Simulation summary

compound & space group & system & method & remark & result \\
\hline
reactant complex of the gas-phase abstraction Ti(N(CH3)2)2Cl2 + SiH3 → Ti(N(CH3)2)2Cl + SiH3Cl & - & calculated as a doublet & r2SCAN-D4//ωB97X-D3(BJ) & not checked against measurements & H_rel (298 K, separated reactants as zero) -17.1 kJ mol⁻¹ \\
decomposition of adsorbed RhH(PF3)4 to adsorbed RhH(PF3)3 and PF3 over the rhodium (111) surface with 1.9 preadsorbed PF3 per square nanometer & - & lateral cell area: 1.57 nm² & r2SCAN+rVV10//rev-vdW-DF2 & the same calculation in rev-vdW-DF2 missed its lab check on clean surfaces' barriers; the slab's lower magnetic state isn't used; it binds differently on the clean surface; the clean surface's value is doubtful & ETS(covered) − ETS(clean), both relative to the gas phase -0.75 eV \\
hydroxylated rutile SnO2(110), with 4.7 terminal OH and 4.7 bridging OH per nm² & - & reaction O-H* + Sn(dmamp)2 → O-Sn(dmamp)* + Hdmamp (first ligand exchange; dmamp = 1-dimethylamino-2-methyl-2-propoxo), 1.29 nm² cell & r2SCAN+rVV10 & not checked against measurements; sensitive to the slab's thickness & adsorption energy of the reactant before it reacts (negative values mean binding) -1.31 eV; ΔE_rxn from the separated reactants to the separated products -0.81 eV; reaction energy at the most stable site found, from separated reactants to separated products -1.00 eV; reaction energy excluding product desorption (separated reactants to adsorbed products) -0.85 eV; desorption energy of the gas-phase product 0.03 eV \\
4H-SiC & - & magnesium atom occupying a silicon lattice site next to a titanium atom occupying a silicon lattice site (MgSi–TiSi), 4H polytype, charge -1, spin 1/2, on the quasi-cubic site of Si and the quasi-cubic site of Si, about C1 symmetry, nucleus: C with 3 Si at 1.85 to 1.87 Å and 1 Mg at 2.18 Å, with the most spin & HSE & - & A(¹³C) principal value (smallest in magnitude) -4.23 MHz; intermediate-magnitude principal value of the ¹³C hyperfine tensor -4.27 MHz; largest-magnitude principal value of the ¹³C hyperfine tensor 153 MHz; core spin-polarisation contribution to the ¹³C Fermi contact term -60.5 MHz \\
wurtzite ZnO & P63mc & Pb on Zn's site, neutral & r²SCAN & - & Pb off-site displacement Δr 0.08 Å \\
rutile GeO2 (P42/mnm) doped with Cl on 2.08% of the O sites (1.5×10²¹ cm⁻³) & - & periodic neutral impurities, r2SCAN lattice of the undoped host, spin-orbit coupling neglected & LAK on r2SCAN geometries & not checked against measurements & n/ND 1 \\
intermetallic AuAl2 & Fm-3m, #225 & B bound to the Au vacancy, B adjacent to 8 Al, counting the cost of creating the vacancy, α-rhombohedral boron as B source, pure Au as sink for the removed atom & r²SCAN & not checked against measurements & heat of solution without zero-point correction 2.02 eV \\
gas-phase oxidative addition TaHCp2 + HF → TaH2Cp2F & - & - & ωB97M-V//ωB97X-D3(BJ) & this method missed its lab check on transition metals' reaction enthalpies; strong spin-orbit coupling is left out & ΔHr(T = 298 K) -178.6 kJ mol⁻¹; ΔG of reaction at 100 °C and 1 bar -119.2 kJ mol⁻¹; ΔG of reaction at 200 °C and 1 bar -103.3 kJ mol⁻¹; ΔG of reaction at 300 °C and 1 bar -87.3 kJ mol⁻¹; ΔG of reaction at 400 °C and 1 bar -71.4 kJ mol⁻¹ \\
hydrogen atom on ruthenium (0001) at a MeCp precoverage of 1.9 per nm² & - & lateral cell area: 1.59 nm² & rev-vdW-DF2 & - & q_Bader(ads) -0.28 e; adsorbate-induced work function change 0.03 eV; maximum harmonic vibrational wavenumber of the adsorbate 1102 cm^-1 \\
clean In0.5Ga0.5As(110) & - & etch step *GaBr2 + Br2(g) → *GaBr2-Br + Br (on 1 As), where Br is shared with In (Br2 splitting its Br-Br bond; once the site has reacted with 2 Br2), A = 1.46 nm² per surface cell & r2SCAN+rVV10 & the alloy is an ordered stand-in; the reference surface relaxed to a lower form & product-state length of the new Ga-Br bond 2.48 Å \\
C & Fd-3m, #227 & chlorine substitutional (ClC), total magnetic moment 3 μB for q = 0 and 2 μB for q = -1 & r²SCAN & the spin is unsure & generalized coordinate change ΔQ, charge states 0/-1 1.05 amu^½ Å; largest single-atom relaxation between charge states 0 and -1 0.13 Å \\
Ge(110) with every top Ge atom bearing a single F & - & etch step (*Ge)GeF3 + Br2(g) → *GeBr + GeBrF3(g) (Br2 breaking the last Ge-Ge back bond; once the site has reacted with 2 F2), A = 1.36 nm² per surface cell & r2SCAN+rVV10 & not checked against measurements & ΔE_rxn (separated reactants → separated products) -2.07 eV \\
I loss from SiH2I2* to give SiH2I* and I* on the Si-terminated (110) facet of Mo3Si already carrying 8.9 Cl adatoms per nm² & - & lateral cell area: 1.35 nm² & optB88-vdW//rev-vdW-DF2 & the same calculation in rev-vdW-DF2 missed its lab check on clean surfaces' barriers; it may split as it lands; the layer rearranges into a higher form than its reference, and a lower one may exist & activation barrier relative to the adsorbed reactant 3.23 eV \\
interstitial O near the Si(111)/SiO2 interface & - & 2.9 Å into the amorphous SiO2 from interface 1, bonded to 1 O + 1 Si at charge 0, bonded to 2 Si at charge -2, Fermi level at the VBM of Si, against O2 molecules & HSE & one site in one model; includes a wider rearrangement of the stack; not checked against measurements & defect formation energy in charge state -2 1.81 eV \\
an extra Zn atom in amorphous Zr2Al2O7 & - & Fermi level at mid-gap & DD-PBE0 on r2SCAN geometries & not checked against measurements; a learned potential made the glass & thermodynamically stable charge state 2 e \\
Si(100)-(2×1), with one H on each dimer atom & - & reaction Si-H* + Zr(NMe2)4 → Si-NMe2* + ZrH(NMe2)3 (ligand's swap with surface hydrogen), 1.18 nm² cell & transition-state theory on HSE06-D3(BJ)//r2SCAN+rVV10 with a ωB97M-V cluster correction & not checked against measurements; the products lie above the transition state & common logarithm of the rate coefficient in s⁻¹ for reaction from the adsorbed state at T = 100 °C 3.3; common logarithm of the rate coefficient in s⁻¹ for reaction from the adsorbed state at T = 200 °C 5.2; common logarithm of the rate coefficient in s⁻¹ for reaction from the adsorbed state at T = 300 °C 6.4; common logarithm of the rate coefficient in s⁻¹ for reaction from the adsorbed state at T = 400 °C 7.3 \\
amorphous In-Ga-Zn-O (In:Ga:Zn = 4:1:1) & - & O atom (bonded to 3 In and 1 Zn; 2.39 Å from the defect) at two interstitial H from a split H2 (charge 0; as one H on metal and a hydroxyl; the metals nearest to either H are In at 1.8 Å, In at 2.6 Å, In at 2.6 Å, In at 2.6 Å and In at 2.7 Å) & r²SCAN & such values missed their lab check; a learned potential made the glass & ¹⁷O NMR quadrupolar coupling parameter C_Q 4.08 MHz; asymmetry ηQ of the quadrupole coupling tensor 0.65 \\
h-BN & P6_3/mmc, #194 & silicon atom occupying a boron lattice site next to a nitrogen vacancy (SiB–VN), at the measured lattice, charge -1, spin 1/2, about C2 symmetry, nucleus: B with 3 N at 1.45 to 1.48 Å, 3.58 Å from the atom with the most spin & HSE & in a test radical the isotropic part was over 25% off the all-electron value & ¹¹B Fermi contact term A_iso 0.95 MHz; ¹¹B anisotropic hyperfine constant b (A∥ = a + 2b) 1.17 MHz \\
H loss from Si3H8* to give SiH3SiHSiH3* and H* on the Si-terminated (111) facet of CoSi2 already carrying 9.0 Cl adatoms per nm² & - & lateral cell area: 1.12 nm² & harmonic transition-state theory on RPBE//rev-vdW-DF2 & the surface itself rearranges; the layer rearranges into a higher form than its reference, and a lower one may exist; may include a further rebuilding of the surface & base-10 logarithm of the per-site reverse rate constant in s⁻¹ at 300 °C and unit coverages 7.3; log10(sr) at 300 °C, with sr the reactive sticking coefficient without blocking by the layer -37.6 \\
S-substituted GaP (F-43m, 1.56% S occupancy on the P site, 3.9×10²⁰ cm⁻³) & - & periodic neutral impurities, r2SCAN lattice of the undoped host, spin-orbit coupling neglected & r²SCAN & not checked against measurements; the sampled k-points may miss some valleys & height of the Fermi level above the conduction band bottom in the undoped crystal with the same free-electron density and a uniform neutralising background 0.141 eV \\
amorphous InGaZnO4 & - & reaction Zn-O + NH3 → Zn-NH2 + H-O of one molecule with one Zn-O bond, at one 1.97 Å bond picked for a low transition state, with the attacked Zn bonded to 5 O, and the leaving O to 2 Zn, 1 Ga and 1 In at angles of 91°, 104° and 148° to the bond & PBE0-D3(BJ) on r2SCAN+rVV10 geometries & a learned potential made the glass; the attacked bond doesn't fully break & theoretical Eg(Γ) of the product cell 3.42 eV \\
the gas-phase reaction Cu(NEt2) → Cu + NEt2 & - & - & a collision-limit estimate on CCSD(T)//PBE0-D3(BJ) & not checked against measurements; the program warned about an electronic state & upper-bound log10 k(p→∞) at 200 °C, with k in s⁻¹ -7.6; upper-bound log10 k(p→∞) at 300 °C, with k in s⁻¹ -3.5; upper-bound log10 k(p→∞) at 400 °C, with k in s⁻¹ -0.5 \\
cation-codoped polar orthorhombic HfO2 containing Sc (6.25% of cation sites) and P (6.25% of cation sites) & - & zero pressure, one Hf28Sc2P2O64 SQS & LDA & - & orientationally averaged static dielectric constant, clamped cell 24.2; static relative permittivity εr along the long axis a at constant strain 19.7; b-axis static k value at fixed strain 26.8; ε33^S (static, polar axis c) 26.2 \\
non-polar orthorhombic (Pbcn) ZrO2 with Ba on 6.25% of the cation sites and Nb on 12.5% of the cation sites & - & stress-free, one quasi-random Zr26Nb4Ba2O64 cell & r²SCAN & not checked against measurements & shortest lattice parameter of the pseudocubic cell 5.005 Å; intermediate pseudo-cubic cell parameter 5.252 Å; longest edge of the pseudocubic cell 5.697 Å \\
monoclinic HfO2(001) between Ti3AlC(001) electrodes & - & Al atom (bonded to 1 O at 1.86 Å and 7 Ti at 2.79 to 3.07 Å; bonded to the added O; in the electrode's outer plane) at interstitial O (1.9 Å into the monoclinic HfO2(001) from the electrode's outer plane) in a stack & PBEsol ΔSCF on r2SCAN geometries & atoms' shifts narrowly missed their lab check; one small model of the interface; the stack's own moments are left out; the frozen core made Al's shifts 12% off in test molecules & Al 2p XPS peak shift on the binding-energy scale, measured from the mean position inside the defect-free electrode 0.76 eV; initial-state contribution to the Al 2p core-level shift relative to the mean line position inside the electrode without the defect 0.69 eV; Al 2p final-state shift vs. the mean peak position in the electrode interior in the absence of the defect 0.07 eV \\
cleavage of hydrogen from surface-bound CH3CH2CH2, with CH3CH2CH and H both staying adsorbed, on Mo5Si3(110) terminated by silicon & - & - & rev-vdW-DF2 & the barrier may be too low, as DFT didn't follow the whole path & breaking C-H bond distance at the TS 1.91 Å; magnitude of the TS imaginary frequency with the slab atoms held fixed 688 cm^-1; net adsorbate charge at the transition state from Bader analysis -0.68 e; change in forward activation energy on including zero-point energy -0.14 eV \\
θ-Al2O3 & C2/m & Hf on Al's site next to a vacancy of Al, charge +1, spin 3/2, on the Al site with 4 O at a mean 1.77 Å and the Al site with 4 O at a mean 1.77 Å, about Cs symmetry, nucleus: Al with 4 O at 1.74 to 1.80 Å, 1.8 Å from the atom with the most spin, mean of 2 alike & PBEsol on HSE06 geometries & the ground state is unsure & ²⁷Al quadrupolar coupling constant -6.30 MHz; Voronoi spin population of the atom -0.002 electrons \\
argutite (GeO2) & - & aluminum atom occupying a germanium lattice site next to a gallium atom occupying a germanium lattice site (AlGe–GaGe), charge 0, spin 1, about Cs symmetry, nucleus: Ge with 6 O at 1.83 to 1.95 Å, 1.95 Å from the atom with the most spin & DD-PBE0 on HSE06 geometries & - & germanium-73 quadrupole coupling constant (QCC) 21.2 MHz; Voronoi spin population of the atom -0.008 electrons \\
the gas-phase ligand exchange V(N(CH3)2)4 + AlH3 → VH(N(CH3)2)3 + AlH2(N(CH3)2) & - & - & transition-state theory with Eckart tunneling on r2SCAN-D4//ωB97X-D3(BJ) & not checked against measurements; overstated, as the saddle lies below the reactants; the pair may be trapped as a complex & log10 k_HPL at 100 °C (k in cm³/molecule/s) -11.1; log10 k_HPL at 200 °C (k in cm³/molecule/s) -11.4; log10 k_HPL at 300 °C (k in cm³/molecule/s) -11.6; log10 k_HPL at 400 °C (k in cm³/molecule/s) -11.7 \\
(Sr, Ta) co-doped monoclinic ZrO2 (P21/c) with 6.25% Sr and 12.5% Ta on the cation sites & - & zero pressure, one Zr26Ta4Sr2O64 SQS & HSE & not checked against measurements & theoretical energy band gap (counting any defect levels) 5.10 eV \\
rutile GeO2 (P42/mnm) doped with Ce on 4.17% of the Ge sites (1.5×10²¹ cm⁻³) & - & neutral dopant superlattice, lattice fixed at the undoped r2SCAN value, D2h site, without SOC & r²SCAN & not checked against measurements; another form is close in energy, and other methods may prefer it & ΔE_VBM (doped minus undoped, host cores aligned) 0.011 eV; unfolded spectral weight of the valence band maximum 95 %; fraction of the valence band edge state on cerium 0.0 %; shift of the conduction band minimum on doping, referenced to the host atomic cores 0.276 eV; Bloch spectral weight of the CB edge 88 %; atom-projected weight of Ce at the conduction band edge EC 0.2 % \\
NbN & Fm-3m & in uniaxial strain normal to (110), lateral lattice held & r²SCAN & in r2SCAN the structure is unstable, or nearly so, even before it's strained & length of the most stretched Nb–N bond at 15% tensile strain 2.377 Å; length of the most stretched Nb–N bond at 18% tensile strain 2.412 Å; length of the most stretched Nb–N bond at 21% tensile strain 2.448 Å; length of the most stretched Nb–N bond at 24% tensile strain 2.484 Å; length of the most stretched Nb–N bond at 27% tensile strain 2.521 Å; length of the most stretched Nb–N bond at 30% tensile strain 2.558 Å \\